Formula, Space group, System, Functional, Quadrupole coupling eQVzz/h of ¹⁴N [MHz], Net spin on the atom (in its Voronoi cell) [electrons]
wurtzite AlN, P63mc, "Zr(Al), charge -1, spin 1, about C3v symmetry, nucleus: N with 3 Al at 1.85 Å and 1 Zr at 2.34 Å, 2.34 Å from the atom with the most spin", r2SCAN on HSE06 geometries, -0.10, 0.061
h-BN, P63/mmc, "Si on B's site next to a vacancy of B, at the measured lattice, charge -1, spin 1/2, about C1 symmetry, nucleus: N with 2 B at 1.39 Å, 2.61 Å from the atom with the most spin", r2SCAN on HSE06 geometries, 0.98, 0.282
wurtzite GaN, P63mc, "Re on Ga's site, charge +3, spin 1/2, about Cs symmetry, nucleus: N with 1 Re at 1.87 Å and 3 Ga at 2.05 to 2.11 Å, 1.87 Å from the atom with the most spin, mean of 2 alike", r2SCAN on HSE06 geometries, -0.68, 0.050